compound & case & theory & electron-phonon coupling constant λ & electrons' mean free path at 300 K [nm] \\
\hline
InTi$_{2}$C MAX phase & (10$\bar{1}$0) plane strained biaxially by +1.2% & DFT-r2SCAN & 0.137 & 17.36 \\